DFT results

When AlNiPd₄ in Cmmm is calculated with r²SCAN, the magnetic moment is 0.0 μB per atom.

We ran r²SCAN on ScTi5N3 in P2/m (remark: the magnetic order is undecided) and found that its magnetic moment is 0.0 μB per atom.